{"formula": "Y2Au2In", "sg": "Cmmm, orthorhombic", "xc": "optPBE-vdW", "electronic density of states near the Fermi level (within about 0.2 eV) [states/eV per atom]": 0.678}